Computed values

| crystal | symmetry | theory | nearest neighbours (Au–Au) [Å] | nearest neighbours (Ho–Au) [Å] | nearest neighbours (Au–In) [Å] |
|---|---|---|---|---|---|
| Ho₂Au₂In | P4/mbm | DFT-r2SCAN | 2.88 | 2.91 | 3.10 |